We ran vdW-DF3-opt1 on CoRh₃Si₈ [P422] and found that its cell volume per atom is 13.6 Å3/atom.
When NbVPd₂ [P4/mmm] is calculated with HSE06, the lowest zone-centre optic mode frequency (negative when imaginary) is 114.7 cm-1.
We ran SevenNet-l3i5 (machine-learned potential) on BaScSn [P4/nmm] (remark: doubtful: it relaxed to a cell whose proportions differ from the given one's by over 8%) and found that its lowest zone-centre optic mode frequency (negative when imaginary) is 52.15 cm-1.
We ran r²SCAN on InGaY4As6 [Cm] and found that its As-site bond distance averaged over the first neighbor shell is 2.808 Å.
We ran PET-MAD-S 1.6 (machine-learned potential) on LaYSeS [R3m] and found that its lowest zone-centre optic mode frequency (negative when imaginary) is 109.1 cm-1.
When Sc₂AlN₃ [I4/mmm] (-1% isotropic strain within the (001) plane) is calculated with MACE-MPA-0 (machine-learned potential), the strain energy is 2.383 meV atom⁻¹ and the ⟨σ_∥⟩ (tension positive) is -3.664 GPa.
We ran r²SCAN on Y2AuCuGe2 [P3m1] and found that its enthalpy of formation is -0.84 eV per atom.
When MgNi₂In [P6₃/mmc] is calculated with WC, the N(E) within ~0.2 eV of E_F is 0.609 states/eV per atom.
We ran r²SCAN on ZrTaNbRu₃ [P4mm] and found that its cell volume per atom is 16.3 Å3/atom.
We ran HSEsol on SiGe₃ [R3̄m] and found that its cell volume per atom is 21.7 Å3/atom.
When ScInGaN3 [P3m1] (+1.5% uniaxial strain along [0001]) is calculated with TM, the strain energy is 2.521 meV atom⁻¹ and the tension-positive uniaxial stress is 5.280 GPa.
When ZnSiO₃ [R3c] is calculated with rigid-ion Morse (force field), the C44 is 50.65 GPa, the Poisson's ratio ν_H in the Hill approximation is 0.325, the polycrystalline longitudinal sound velocity is 7.388 km s⁻¹, the transverse elastic wave velocity in the polycrystal is 3.758 km s⁻¹ and the θ_D^el is 606.2 K.
When Sr₂AuBiO₆ [C2/m] (ε_biax = +1.6% in the (010) plane, all other strains zero) is calculated with HSE06, the computed energy gap is 2.81 eV.
When Ga₂NP [P3m1] (+2.4% isotropic strain within the (101̄0) plane) is calculated with r²SCAN, the cell volume per atom is 16.1 Å3/atom.
When Mo₃W₂Al [P4/mmm] is calculated with HSE06, the enthalpy of formation is 0.02 eV per atom.
When YGaH₆ [R3̄m] (ε_biax = +2% in the (0001) plane, all other strains zero) is calculated with HSE06, the lowest zone-centre optic mode frequency (negative when imaginary) is -627.1 cm-1.
When MgLa₃Y₂ [P4/mmm] is calculated with GGA-PBEsol, the a-axis length is 3.648 Å, the c is 14.39 Å, the density is 5.367 g/cc, the average nearest-neighbour interatomic distance is 3.484 Å, the minimum first-shell distance around Mg is 3.408 Å and the largest Mg–ligand distance in the first coordination shell is 3.648 Å.
We ran HSE06 on ZrNbAs₂ [P6₃mc] and found that its enthalpy of formation is -0.94 eV per atom.
We ran r²SCAN on MoVC2 [P63/mmc] and found that its a-axis length is 2.895 Å, its c is 10.84 Å, its density is 7.211 g/cc and its average nearest-neighbour interatomic distance is 2.138 Å.
We ran PET-OMat-S (machine-learned potential) on HfNb₂CN₂ [Immm] and found that its enthalpy of formation is -1.09 eV per atom.
We ran r²SCAN on Y2Ni2Te [P-6m2] (+2% biaxial strain in the (0001) plane, other dimensions held) and found that its lowest zone-centre optic mode frequency (negative when imaginary) is 75.80 cm-1.
When NiAuCu₂ [R3m] is calculated with HISS (remark: doubtful), the cell volume per atom is 13.7 Å3/atom.
We ran r²SCAN on Ga₆P₂AsSb₃ [P3m1] and found that its a-axis length is 4.128 Å, its c is 20.21 Å, its density is 5.124 g/cc and its average nearest-neighbour interatomic distance is 2.477 Å.
We ran HSE06 on In₂SrF₄ [I4/mmm] and found that its computed energy gap is 2.20 eV.
We ran PET-OMat-S (machine-learned potential) on Al₅P₄As [I4̄] (remark: without LO-TO splitting) and found that its maximum zone-center phonon frequency (no LO-TO splitting) is 423 cm-1.
When Sn₂PbSi₅ [Cm] is calculated with GGA-PBEsol, the lowest zone-centre optic mode frequency (negative when imaginary) is 42.49 cm-1.
We ran MS-B86bl on Pb₄CdS₃Se₂ [R3m] and found that its hole effective mass (harmonic mean over directions) is 0.251 mₑ.
We ran r2SCAN+D3(BJ) on Cd2La2Sb2N [I4/mmm] (on the lattice of Mg2La2Sb2N) and found that its N(E) within ~0.2 eV of E_F is 0.365 states/eV per atom.
We ran HSE06+BSE on PNO [Cc] (+1% isotropic strain within the (001) plane) and found that its lowest direct exciton binding energy is 1.531 eV, its E_opt (first bright exciton) is 5.894 eV and its refractive index at 589 nm including excitonic effects is 1.866.
When Ba₂IrCu [R3m] is calculated with r²SCAN, the cell volume per atom is 35.4 Å3/atom.
We ran GGA-PBEsol on Sc₂InAl₂N₅ [C2/m] (+1% isotropic strain within the (001) plane) (remark: without LO-TO splitting) and found that its maximum zone-center phonon frequency (no LO-TO splitting) is 700 cm-1.
When Sn₃WS₆Se₂ [P3m1] is calculated with rVV10, the bulk elastic modulus is 38 GPa.